Calculated properties

formula & system & theory & remark & E$_{seg}$(8→1) (negative = favourable) [eV] & segregation energy from the eighth atomic layer to the second atomic layer (a fourfold site next to two anions) (negative if favourable) [eV] & segregation energy from the eighth atomic layer to the second atomic layer (a threefold site next to one anion) (negative if favourable) [eV] & energy of segregation from the 8th to the 4th atomic layer (negative when favoured) [eV] & segregation energy to the sixth atomic layer, referenced to the eighth layer (negative if favorable) [eV] \\
\hline
clean GaAs(001)-c(4×4)β, strained by −3.0% in its plane & neutral Sb atom on As's site, surface cell area 1.20 nm² & r2SCAN+rVV10 & this method missed its lab check & -0.96 & -0.44 & -0.58 & -0.18 & 0.03 \\